First-principles data

TaBr3* + NH2* formation from Ta(NH2)Br3* on the (10-11) plane of ε-TaN with a terminating N layer by harmonic transition-state theory on RPBE//rev-vdW-DF2 (remark: an earlier saddle may be higher; further bonds break past the saddle) => log10 of the forward rate constant in s⁻¹ at 200 °C 8.8, log10 of the forward rate constant in s⁻¹ at 300 °C 9.6, log10 of the forward rate constant in s⁻¹ at 400 °C 10.2, lg(k_rev/s⁻¹) at 300 °C, site-normalised, unit coverages 5.2
slab model of the monoclinic ZrO2 (010) surface (P21/c, free-standing, 6 cation layers), 1×2 in-plane supercell, unpassivated by one-shot HSE06 on r2SCAN+rVV10 orbitals and geometries (remark: not checked against measurements) => specific surface energy (mean of both faces) 1.3 J/m², energy measured from that of the bulk P21/c monoclinic structure 360.8 meV per cation
isolated neutral Ca–Sn atom pair, most stable electronic state found within the spin-unrestricted approach by scalar-relativistic r2SCAN => N↑ − N↓ at 2.2 Å separation 2
non-crystalline In–Ga–Zn oxide with [In]:[Ga]:[Zn] = 3:1:2, In atom (bonded to 5 O at 2.05 to 2.31 Å), pristine, quenched model 5 by HSE06 on r2SCAN geometries (remark: such values missed their lab check, which had only other elements; a learned potential made the glass) => QCC C_Q for In-115 -297 MHz
β-silicon nitride, complex of a carbon substitutional on silicon and a hydrogen interstitial (C_Si–H_i), total spin moment of 1 μB in the 0 charge state and 0 μB in the -1 charge state, with a metastable structure in the 0 charge state by DFT (r2SCAN) (remark: it has rearranged away from the named sites; one charge is never the lowest (negative U); such energies were too low in their lab check) => vertical luminescence energy for conduction-band electron capture, initial defect charge 0 2.90 eV, Franck-Condon photoionization energy for electron release from charge -1 4.55 eV, vertical luminescence energy for valence-band hole capture, initial defect charge -1 0.44 eV, E_abs for hole photoemission to the valence band from q = 0 (vertical) 2.09 eV
RuAl (ruthenium aluminide) in Pm-3m, cubic, pure shear stress on the (110) plane in the [001] direction by DFT (r2SCAN) (remark: run without spin, though a magnetic state lies lower at the highest stress) => change in volume when sheared to 1.4% strain 0.0 %, change in volume when sheared to 3.5% strain 0.1 %, change in volume when sheared to 7% strain 0.3 %, change in volume when sheared to 10.5% strain 0.7 %, change in volume when sheared to 14% strain 1.2 %, change in volume when sheared to 17.5% strain 1.9 %
CoSi2 (cobalt disilicide) in Fm-3m, cubic, free-standing (111) slab, 1.23 nm thick,, 12-atomic-layer slab, Si-terminated on both sides, unrelaxed spacing of 0.77 Å to the subsurface Co layer, ordered Cl adlayer of 8.2 atoms/nm² on the top surface by RPBE on rescaled r2SCAN geometries (remark: not checked against measurements) => adsorption energy per Cl atom relative to ½ Cl2 (negative = bound, no ZPE) -1.61 eV
amorphous Ga-Zn oxide (Ga:Zn = 1:2), Zn atom (bonded to 4 O; 3.71 Å from the defect) at interstitial H (charge -1; as H on metal; nearest metals Zn at 1.7 Å, Zn at 1.7 Å, Zn at 2.6 Å, Ga at 2.6 Å and Zn at 3.4 Å) by DFT (r2SCAN) (remark: such values missed their lab check; a learned potential made the glass; usually not the lowest form at this charge) => zinc-67 quadrupolar coupling C_Q 21.4 MHz, quadrupolar asymmetry parameter η_Q 0.67
transition state of the gas-phase reaction Hf(CH3)2Cp2 + SiH(OSiH3)3 → HfH(CH3)2Cp + Si(OSiH3)3(cyclo[CHCHCHCHCH]), singlet path; second reactant: a molecular model of a hydride; surface modeled: silica by ωB97X-D3(BJ) (remark: another of the model's groups binds in the highest saddle, which may lie too low) => breaking Hf–C bond length 2.51 Å, breaking-bond Hf-C MBO 0.71, breaking Si–H bond length 1.50 Å, breaking-bond Si-H MBO 0.74, incipient Hf–H bond distance 2.26 Å, MBO(Hf···H) for the bond being formed 0.21
amorphous In-Ga-Zn oxide (In:Ga:Zn = 4:1:1), Zn atom (bonded to 4 O; 3.16 Å from the defect) at interstitial H (charge -1; as H on metal; nearest metals In at 1.9 Å, In at 2.2 Å, In at 2.5 Å, In at 2.6 Å and Zn at 3.2 Å) by LAK on r2SCAN geometries (remark: such values missed their lab check; a learned potential made the glass; usually not the lowest form at this charge; includes a lasting rearrangement of the glass) => zinc-67 quadrupolar coupling C_Q 7.9 MHz
H2S at the OH-terminated 4H-SiC(0001) surface, one OH per topmost Si, coverage 1.02 × 10¹⁴ cm⁻², molecular state by RPA+rSE@PBEsol//r2SCAN+rVV10 (remark: not checked against measurements; an idealized termination) => adsorption energy, negative when adsorption is favourable -0.20 eV
planar-constrained hexagonal h-Al0.67Sc0.33N with 16.7% of the cations replaced by Ga, +1% biaxial strain relative to the wurtzite phase's (0001) plane, one Al24Sc16Ga8N48 SQS cell by DFT-PBEsol (remark: not checked against measurements) => a-axis lattice parameter 3.306 Å, c lattice parameter 4.503 Å
a Si vacancy near the interface of SiO2 on Si(111), 0.9 Å into the Si from interface 1, at a site bonded to 1 O + 3 Si by DFT (r2SCAN) (remark: one site in one model; shallow levels aren't counted; probably a metastable form) => equilibrium charge state at E_F = E_C in Si -1 e
gas-phase dissociation BCl(NMe2)⁻ → B(NMe2) + Cl⁻ by ωB97M-V//ωB97X-D3(BJ) (remark: not checked against measurements) => ΔE of dissociation at 0 K 0.71 eV
reaction AlH3I* + Cu* → AlH2I* + CuH* on Al-terminated θ-CuAl2(001) by optB88-vdW//rev-vdW-DF2 (remark: the same calculation in rev-vdW-DF2 missed its lab check; the surface itself rearranges) => E_act vs. separately adsorbed reactants 0.34 eV
diamond (carbon), NV center (N_C–V_C), ground-state configuration in each charge state by hybrid DFT (HSE06) => ΔV_rel (q = +1, E_F = E_V) -0.4 Å3, ΔV_rel (q = +1, E_F = E_C) 0.4 Å3, sensitivity of the defect formation energy to biaxial tensile strain in the (001) plane, charge state +1, electron chemical potential at the VBM 21 meV/%, strain derivative of the defect formation energy for uniaxial stress along [110] (tensile strain positive), charge state +1, E_F at the VBM, minimum over defect orientations -60 meV/%, upper limit over orientations of the formation energy vs. tensile strain slope, uniaxial stress along [110], charge +1, Fermi energy at the valence band edge 81 meV/%
the aqueous reaction H7F2N3Si3 (SMILES F[Si]1(F)N[SiH2]N[SiH2]N1) + H2O → SiF2(OH)(NHSiH2NHSiH2NH2), undissociated molecules at 1 mol/L in pure water, no explicit solvent by DLPNO-CCSD(T)/CBS//B3LYP-D4 plus ωB97M-V/SMD solvation (remark: checked against only a few measurements) => Gibbs free energy of reaction at 25 °C -24.8 kJ mol⁻¹
reaction of adsorbed HCOOH with adsorbed Cl to give adsorbed HCOO and adsorbed HCl on Rh(111) pre-covered with 6.0 Cl atoms per nm², A = 1.01 nm² by r2SCAN+rVV10//rev-vdW-DF2 (remark: the same calculation in rev-vdW-DF2 missed its lab check on clean surfaces' barriers; the slab's lower magnetic state isn't used) => E_act vs. separately adsorbed reactants 0.92 eV, reverse activation barrier from the separately adsorbed products 0.50 eV, change in transition-state energy from the clean surface, with both energies relative to the gas 0.59 eV
interstitial Ni inside the layer in free-standing monolayer InSe by hybrid DFT (HSE06) (remark: such values missed their lab check) => trap level E_t − E_v (+1/0) 1.29 eV, trap depth E_c − E_t (+1/0) 0.98 eV, vacuum-aligned ε(+1/0) -5.14 eV
SiO2 on pseudomorphic Si0.75Ge0.25(110) with the in-plane lattice constant of Si, Si dangling bond (backed by three Si, a centre of the Pb family) near the interface, 0.9 Å into the Si0.75Ge0.25 from interface 1, total charge 0, reaction: Si• + HF → Si-F + H by LC-ωPBE + transition-state theory with a kT/h prefactor (remark: one path at one site in one model; the released atom ends up bonded, not free; not checked against measurements) => order of magnitude, log10(k/s⁻¹), of the forward rate with zero-point vibrational energy correction at 125 °C 0.6, order of magnitude, log10(k/s⁻¹), of the forward rate with zero-point vibrational energy correction at 400 °C 5.9, log10 of the ZPE-corrected reverse rate constant in s⁻¹ at 125 °C -1.9, log10 of the ZPE-corrected reverse rate constant in s⁻¹ at 400 °C 4.4
Si3H8* → SiH3SiH2* + SiH3* on the Ni/Si-terminated NiSi(010) surface (b < a < c) by rev-vdW-DF2 (remark: this method missed its lab check; an adsorbate has partly split) => activation energy (E_a) relative to the adsorbed reactant state 0.76 eV
isolated neutral Cd–Cs atom pair, most stable electronic state found within the spin-unrestricted approach by scalar-relativistic r2SCAN => N↑ − N↓ at 0.35 Å separation 1, N↑ − N↓ at 0.4 Å separation 1, N↑ − N↓ at 0.45 Å separation 1, N↑ − N↓ at 0.5 Å separation 3, N↑ − N↓ at 0.7 Å separation 5, N↑ − N↓ at 0.8 Å separation 3
the reaction BI3* → BI2* + I* on Mo(110) precovered with 23.2 B per nm², 1.12 nm² cell by harmonic transition-state theory on RPBE//rev-vdW-DF2 (remark: an adsorbed state may be short-lived) => log10 of the forward rate constant in s⁻¹ at 200 °C 11.7, log10 of the forward rate constant in s⁻¹ at 300 °C 11.8, log10 of the forward rate constant in s⁻¹ at 400 °C 11.9
protonolysis reaction Ti(CH3)Cl3(g) + HCl(g) → TiCl4(g) + CH4(g) by ωB97M-V//ωB97X-D3(BJ) (remark: this method missed its lab check on transition metals' reaction enthalpies) => 298 K reaction enthalpy -147.7 kJ mol⁻¹, Δ_rG(100 °C, 1 bar) -139.2 kJ mol⁻¹, Δ_rG(200 °C, 1 bar) -136.5 kJ mol⁻¹, Δ_rG(300 °C, 1 bar) -133.5 kJ mol⁻¹, Δ_rG(400 °C, 1 bar) -130.3 kJ mol⁻¹
gas-phase reaction AsI3 + NH3 → AsI2(NH2) + HI by transition-state theory on ωB97M(2)//PBE0-D3(BJ) (remark: not checked against measurements; the saddle lies below the separated products; the barrier from the reactants' complex may be much higher) => log10 k_eff (s⁻¹) per molecule at 100 Pa co-reactant pressure and 200 °C -3.4, log10 k_eff (s⁻¹) per molecule at 100 Pa co-reactant pressure and 300 °C -2.3, log10 k_eff (s⁻¹) per molecule at 100 Pa co-reactant pressure and 400 °C -1.4
amorphous gallium-zinc oxide (5:1 Ga:Zn), Ga atom (bonded to 4 O; 3.85 Å from the defect) (the higher in coupling of 2 such) at interstitial H (charge +1; as a hydroxyl; nearest metals Ga at 2.5 Å, Ga at 2.5 Å, Zn at 2.6 Å, Zn at 2.9 Å and Ga at 3.1 Å) by HSE06 on r2SCAN geometries (remark: such values missed their lab check; a learned potential made the glass) => C_Q (e²qQ/h) of ⁷¹Ga 18.5 MHz
methylated silica glass (SiCOH) with three Si atoms for every two methyl groups (simulation cell Si27C18O45H54), one Cl2 molecule, transition state with closest guest–host pair Cl···H at 2.47 Å, in one cell's bottleneck centred 1.74 Å from the nearest atom of the glass without the guest by r2SCAN+rVV10 (remark: the glass is a bond-switching model; for the intact gas, which may also react with the glass; what the saddle joins is unconfirmed; a lower path may be missing; the top is approximate, as no saddle converged) => harmonic vibrational frequency of the guest's highest mode with the glass atoms frozen 560 cm^-1, 2nd highest harmonic eigenfrequency of the guest with the glass immobilised 140 cm^-1, 3rd highest harmonic normal-mode frequency of the gas species with the glass network fixed 120 cm^-1, ω_harm of the guest (4th highest mode, fixed host) 90 cm^-1, ω_harm of the guest (5th highest mode, fixed host) 70 cm^-1
H atom elimination from SnH2F upon gas-phase electron capture to leave the SnHF⁻ anion by r2SCAN-D4//ωB97X-D3(BJ) (remark: not checked against measurements) => minimum energy thermochemically required for the reaction at 0 K 0.37 eV
decomposition of surface-bound SiCl3CH3 to surface-bound CH3 and SiCl3 on silicon-terminated NiSi2(111) by r2SCAN+rVV10//rev-vdW-DF2 (remark: the same calculation in rev-vdW-DF2 missed its lab check) => activation energy (E_a) relative to the adsorbed reactant state 1.88 eV, E_TS − E(gas-phase reactant) 1.46 eV
Ti substituting for Si at the metastable form of the coincidence interface of C54 TiSi2(001) with N-terminated TiN(111), one antisite atom per 1.38 nm², matched at 7:19 surface cells, rotated by 4.2°, TiN strained by -3.1% and -3.6%, with a the shortest axis and c the longest by DFT-PBEsol (remark: the same calculation in r2SCAN missed its lab check; an idealized interface, with no sites tried inside the TiN; the clean interface may be only metastable; the fracture surfaces are metastable; the conductor would break within itself first) => antisite-induced change in W_sep per atom, Rice–Wang thermodynamic model, antisite on the TiN fracture surface (negative if embrittling) -2.58 eV
W2C in P-31m, Al migration by the interstitial mechanism by optB86b-vdW on r2SCAN geometries (remark: not checked against measurements) => barrier to migration parallel to the (001) plane 1.05 eV, activation energy for migration in three dimensions 2.31 eV, dissolution energy of Al at the rate-limiting saddle point (reference: bulk aluminum) 5.50 eV
gas-phase dissociative electron attachment e⁻ + Rh(Me-amd)(CO)2 → Rh(CO)2 + Me-amd⁻, Me-amd: N,N'-dimethylacetamidinato by B2GP-PLYP-D3(BJ)//ωB97X-D3(BJ) (remark: not checked against measurements) => minimum energy thermochemically required for the reaction at 0 K 2.37 eV